We ran HSE06 on r2SCAN geometries on an In atom (bonded to 5 O; 2.70 Å from the defect) at interstitial H (charge -1; as a hydroxyl; nearest metals Ga at 2.5 Å, Ga at 2.7 Å, In at 2.7 Å, In at 2.7 Å and Zn at 2.8 Å) in amorphous InGaZnO_x (In/Ga/Zn molar ratio 1/4/1) (remark: such values missed their lab check, which had only other elements; a learned potential made the glass; metals trap two of the electrons, and in HSE06 such forms are almost never as stable as charge +1; includes a lasting rearrangement of the glass) and found that its QCC C_Q for In-115 is 290 MHz. We ran HSE06 on r2SCAN geometries on an O atom (bonded to 3 Ga; 3.37 Å from the defect) at an O vacancy holding one H (charge +1; as H on metal; the missing O was bonded to 2 Ga and 1 Zn; nearest metals Ga at 1.8 Å, Ga at 1.9 Å, Zn at 2.6 Å, Zn at 2.9 Å and Ga at 3.3 Å) in amorphous oxide of Ga and Zn in the atomic ratio 1:1 (remark: such values missed their lab check; a learned potential made the glass) and found that its ¹⁷O C_Q is 5.52 MHz. When the La–vacancy complex (LaZr–VO) in baddeleyite (O₂Zr) (charge 0, spin 1/2, on the O site with 3 Zr at a mean 2.09 Å, about C1 symmetry, nucleus: O with 4 Zr at 2.09 to 2.28 Å, 2.09 Å from the atom with the most spin) is calculated with PBEsol on HSE06 geometries, the ¹⁷O A_iso is -5.95 MHz, the anisotropic ¹⁷O hyperfine coupling constant b (A∥ = a + 2b) is -1.56 MHz, the ¹⁷O quadrupolar coupling constant CQ is -0.76 MHz and the net spin within the atom's Voronoi cell is 0.011 electrons. We ran r2SCAN on r2SCAN+rVV10 geometries on a free-standing (0001) film of hexagonal La₂O₃, space group P-3m1, 6 cation layers thick (indexed on a 3.9 × 3.9 × 6.1 Å cell, 2×2 cell, bare, doped with 1 Si for La and 1 N for O per 53 Å² cell, dopants in the second cation layer) (remark: the same calculation in r2SCAN+rVV10 missed its lab check) and found that its energy of segregation from the middle of the slab (negative if exothermic) is -0.184 eV per Si. We ran HSE06 on r2SCAN geometries on an In atom (bonded to 5 O; to 6 O without the defect; 2.52 Å from the defect) at an O vacancy (charge +2; the missing O was bonded to 4 In; nearest metals In at 2.1 Å, In at 2.2 Å, In at 2.5 Å, In at 2.6 Å and Zn at 3.4 Å) in amorphous In-Ga-Zn oxide (In:Ga:Zn = 10:1:1) (remark: such values missed their lab check, which had only other elements; a learned potential made the glass; the sign means little, as η is near 1) and found that its QCC C_Q for In-115 is -132 MHz. When the band of the C-C stretch of CH3 bonded to C (mixed with the rock of CH3 bonded to C; bend of CH bonded to two C and Ru; the lower in wavenumber of 2 such; one mode per cell) at the reacting site after the step O-H* + Ru(EtCp)(dmpd) → O-Ru(EtCp)* + Hdmpd (dmpd = 2,4-dimethylpentadienyl) on OH-covered monoclinic HfO₂(-111) (2.3 terminal OH nm⁻², 2.3 bridging OH nm⁻²) (slab model with a cell area of 1.3 nm²) is calculated with r2SCAN+rVV10 (remark: such values missed their lab check in r2SCAN+rVV10; the product may have lower forms), the harmonic frequency is 993 cm^-1 and the harmonic vibrational frequency upon H-to-D isotopic substitution is 770 cm^-1. When a Ga atom (bonded to 4 O; to 5 O without the defect; 2.20 Å from the defect) at an O vacancy holding one H (charge +1; as H on metal; the missing O was bonded to 1 In and 2 Ga; nearest metals Ga at 1.8 Å, Ga at 2.2 Å, In at 3.3 Å, In at 3.4 Å and Ga at 3.5 Å) in amorphous InGaZnO_x (In/Ga/Zn molar ratio 1/2/1) is calculated with HSE06 on r2SCAN geometries (remark: such values missed their lab check; a learned potential made the glass), the ⁷¹Ga quadrupole coupling C_Q (eQV_zz/h) is 39.6 MHz. When an O atom (bonded to 2 Ga and 1 Zn at 1.83 to 1.94 Å) (the lower in coupling of 2 such) in amorphous oxide of Ga and Zn in the atomic ratio 2:1 (defect-free quenched configuration #4) is calculated with LAK on r2SCAN geometries (remark: such values missed their lab check; a learned potential made the glass), the ¹⁷O C_Q is 4.59 MHz.